Simulation summary

compound & space group & case & method & remark & result & experiment \\
\hline
trigonal Zr5Te6 (11-20)/silica (110) (I-42d) & - & - & r2SCAN+rVV10 & - & interface dipole potential step ΔV -0.94 eV & - \\
CuPt-ordered Ga0.5Al0.5As & - & Mn_Ga, growth conditions most conducive to defect formation & r2SCAN with HSE06 band edges & further charges may be stable & formation energy with the Fermi level at midgap 0.69 eV & - \\
CaIr2Zn3 & Cmcm & 193Ir Mössbauer spectrum & r2SCAN meta-GGA & - & iridium quadrupole splitting Δ -5.95 mm/s; iridium electric field gradient (Vzz) -38.1 ×10²¹ V/m²; asymmetry parameter η of the Ir EFG tensor 0.27 & - \\
Na2Ti6O13 & C2/m & on the r2SCAN structure & G0W0@HSE06 & - & calculated minimum direct band gap 5.18 eV & band gap 3.5 eV (powder) \\
Cu2BeSiSe4 & I-42m & - & GW (G0W0@r2SCAN) & - & calculated minimum direct band gap 1.89 eV; Z(VBM) 0.73; quasiparticle renormalization factor Z at the CBM 0.78; calculated E_gap with SO coupling 1.84 eV; calculated direct gap Eg,dir with spin-orbit coupling included 1.84 eV & - \\
1T-PtS2 & - & N_S & HSE06 hybrid DFT & - & acceptor ionization energy (0/-1) 0.89 eV; (0/-1) defect level below the bottom of the conduction band 0.33 eV & - \\
Zr4IrGa & I422 & - & r2SCAN meta-GGA & - & Ir quadrupolar coupling constant CQ (absolute value) 81.3 MHz; position of the highest-frequency peak in the iridium NQR spectrum 40.7 MHz & - \\
C11H11ClO3 & P2_1 & - & r2SCAN+rVV10 shifted to the HSE06 gap & - & theoretical maximum power conversion efficiency of a 0.5 μm thick solar cell from direct absorption 2.4 % & - \\
Pd2AuSn4 & C2/m & - & r2SCAN meta-GGA & - & Au quadrupolar coupling constant CQ (absolute value) 150 MHz; position of the highest-frequency peak in the gold NQR spectrum 82.7 MHz & - \\
CuAuZn4 & C2/m & - & r2SCAN meta-GGA & - & gold electric field gradient (Vzz) -3.05 ×10²¹ V/m²; asymmetry parameter η of the Au EFG tensor 0.67 & - \\
bowieite (Rh2S3) & - & - & r2SCAN meta-GGA & - & electron polaron mass 1.2 m_e & - \\
MnPt2Ag & P4/mmm & - & r2SCAN meta-GGA & - & platinum electric field gradient (Vzz) 11.0 ×10²¹ V/m²; asymmetry parameter η of the Pt EFG tensor 0.03 & - \\
Y4RhBr5 & C2/m & - & r2SCAN+rVV10 & - & net magnetization 0.00 Bohr magnetons per atom & - \\
tantalum nitride (11-20) (P-62m)/hexagonal carbon (0001) & - & - & r2SCAN+rVV10 & - & contact potential difference Φ(TaN) − Φ(C) 0.88 eV & - \\
PbTiO3 & P2_1/m & - & r2SCAN+rVV10 shifted to the HSE06 gap & - & calculated onset–gap separation (E_onset − E_gap) 0.69 eV; theoretical maximum power conversion efficiency of a 0.5 μm thick solar cell from direct absorption 0.0 % & - \\
Ba3PtN & P21/m & - & r2SCAN+rVV10 & - & net magnetization 0.00 Bohr magnetons per atom & - \\
Co3Ir & Imm2 & 193Ir Mössbauer spectrum & r2SCAN meta-GGA & - & iridium quadrupole splitting Δ -0.77 mm/s; iridium electric field gradient (Vzz) -4.88 ×10²¹ V/m²; asymmetry parameter η of the Ir EFG tensor 0.43 & - \\
VNi3Pt3 & P6_3/m & - & r2SCAN + spin-orbit coupling & - & magnetic anisotropy energy density -0.50 MJ/m³; MAE -0.071 meV per magnetic atom & - \\
C-type Sm2O3 & - & - & r2SCAN meta-GGA & - & ΔE_hull 0.0 meV atom⁻¹ & - \\
CaGeO3 & P-1 & Al on Ge's site, site 2i at 0.48 0.44 0.81, in the growth that favours it most & r2SCAN with HSE06 band edges & further charges may be stable & defect formation energy at the valence band maximum (q = 0) 2.82 eV; defect formation energy at the valence band maximum (q = -1) 4.08 eV & - \\
NaNi(SO4)2 & C2/m & - & HSE06 hybrid DFT & - & calculated bandgap energy 0.86 eV & - \\
BaAg2MnS4 & I222 & - & r2SCAN meta-GGA & - & root mean square displacement (RMSD) of Ag along the crystallographic a axis at 298 K 0.135 angstrom; root-mean-square displacement of silver atoms along b at 298 K 0.137 angstrom; r.m.s. amplitude of thermal vibration of Ag along the c-axis at T = 298 K 0.202 angstrom; root mean square displacement (RMSD) of Ba along the crystallographic a axis at 298 K 0.132 angstrom; root-mean-square displacement of barium atoms along b at 298 K 0.117 angstrom; r.m.s. amplitude of thermal vibration of Ba along the c-axis at T = 298 K 0.113 angstrom & - \\
α-Si3N4 & - & Re_Si, 6c site (0.08, 0.51, 0), most favorable growth conditions for this defect & r2SCAN with HSE06 band edges & - & formation energy with the Fermi level at midgap 4.25 eV & - \\
Fe3Al2Si & P6_3/mmc & - & r2SCAN + spin-orbit coupling & - & magnetic anisotropy energy density 0.85 MJ/m³; MAE 0.13 meV per magnetic atom & - \\